First-principles data

SrPdGe<sub>3</sub> [No. 107], neutral Xe<sub>i</sub>, 25-atom cell | HSE06 hybrid DFT | density of states within about 0.4 eV of the Fermi level 0.251 states/eV per atom
Ca<sub>3</sub>LaY<sub>3</sub>Te<sub>8</sub> [No. 166], neutral Va<sub>Ca</sub>, 30-atom cell | HSE12 | density of states within about 0.4 eV of the Fermi level 0.231 states/eV per atom
TaW3S2Se6 [Pmm2], neutral Se vacancy (site 1 of 3), 24-atom cell | GFN1-xTB (tight binding) | density of states within about 0.4 eV of the Fermi level 0.277 states/eV per atom
MgIn12Sn3 [P4/mmm], neutral In vacancy (site 2 of 5), 32-atom cell | r2SCAN meta-GGA | density of states within about 0.4 eV of the Fermi level 0.437 states/eV per atom
Hf<sub>2</sub>Ni<sub>12</sub>P<sub>7</sub> [No. 174], W<sub>Hf</sub> (18-fold site), 1 in 4 | N12 | density of states within about 0.4 eV of the Fermi level 0.447 states/eV per atom
ScRhPtSn [No. 119], Fe<sub>Rh</sub>, 1 in 8 | DFT (PBEsol) | density of states within about 0.4 eV of the Fermi level 0.454 states/eV per atom
CuIn [No. 194] | HSE06 hybrid DFT (remark: doubtful) | density of states within about 0.4 eV of the Fermi level 0.341 states/eV per atom
Co<sub>4</sub>PtNi<sub>3</sub> [No. 51], Au<sub>Ni</sub> (site 3 of 3), 1 in 12 | DFT (PBEsol) | density of states within about 0.4 eV of the Fermi level 1.155 states/eV per atom | spin polarisation near the Fermi level -68.81 % | net spin moment of the cell 36.79 μB | largest spin moment on one atom 1.776 μB